DFT results

AM05 run on intermetallic SrCaSn [P31m, trigonal], neutral tin-site vacancy (V(Sn)) (next to 6 Ca and 3 Sr), supercell size: 27 atoms finished: net spin magnetization integrated over the cell = 0.000 Bohr magnetons, maximum spin magnetic moment on a single atom = 0.000 Bohr magnetons
PBEsol run on intermetallic BaSr3Pd [I4mm, tetragonal], neutral interstitial barium (Ba(i)), supercell size: 25 atoms finished: electronic density of states near the Fermi level (within about 0.4 eV) = 0.871 states/eV per atom
optB86b-vdW run on intermetallic Pd5Al6 [C2/m, monoclinic], (110) face, 11.0 Å thick layer finished: calculated band gap = 0.00 eV
r²SCAN+D3(BJ) run on niobium gallium carbide (Nb3Ga2C) [P4_132, cubic], (001) face, 5.3 Å thick layer finished: electron work function = 3.70 eV
LDA run on BaCaMgAu2 [I-4m2], neutral Ba vacancy, 25-atom cell, from the pure elements (remark: doubtful: it includes the strain energy of another functional's geometry) finished: defect formation energy = 3.79 eV
r²SCAN run on TaNbPd [P4/nmm] finished: electronic density of states near the Fermi level (within about 0.4 eV) = 0.736 states/eV per atom
HLE17 run on Ag3AsSe4 [Pmn2_1, orthorhombic] finished: CBM effective mass = 0.17 m0
optB88-vdW run on intermetallic La2Ir3AgGa4 [P-4m2, tetragonal], neutral lanthanum-on-gallium antisite defect (La(Ga)) (site 2 of 3), 30-atom cell, chemical potentials of the pure elements (remark: doubtful: it includes the strain energy of another functional's geometry) finished: defect formation energy = 0.88 eV